Calculated properties

amorphous Al2O3 between TiN(001) electrodes with 5.2 more O per nm², O atom (bonded to 1 Ti at 1.80 Å and 2 Al at 1.88 to 1.96 Å; 1.9 Å into the amorphous Al2O3 from the electrode's outer plane) in a stack by DFT (r2SCAN) (remark: one small model of the interface; the stack has a lower, rebuilt form) => Bader partial charge q of oxygen (ground state) -1.40 e, core-hole-induced increase in on-site electron occupation for bands within about 1 eV of EF 0.00
the gas-phase dissociative electron attachment e⁻ + InMe(NCO) → In(NCO)⁻ + CH3 by CCSD(T)//ωB97X-D3(BJ) (remark: not checked against measurements) => thermochemical onset at 0 K -0.06 eV
alpha-cristobalite SiO₂ (101) surface carrying 4.9 × 10¹⁴ NH₂/cm², band of the bend of NH bonded to Hf and Si (one mode per cell) at the reacting site after the step N-H* + HfCl4 → N-HfCl3* + HCl, 1.6 nm² surface cell by r2SCAN+rVV10 (remark: not checked against measurements; one of several forms of this termination; the product may have lower forms) => integrated IR absorption intensity per cell, polarised along the surface normal 96 km/mol
amorphous Al₂O₃ surface at a coverage of 7.2 F atoms per nm², F atom (bonded to Mo, and to Al of the surface) of intact adsorbed MoF6, at a coverage of 0.90/nm² by PBEsol ΔSCF on r2SCAN+rVV10 geometries (remark: its lab check passed, but had no case like this; one small patch, and a learned potential made the glass; the surface is metastable, as it has a lower form; at best metastable, as a reacted form is lower; less sure, as electrons probably drifted into a level that the hole pulls down) => BE(F 1s) relative to E_vac of the surface prior to adsorption (single-line experimental calibration) 693.65 eV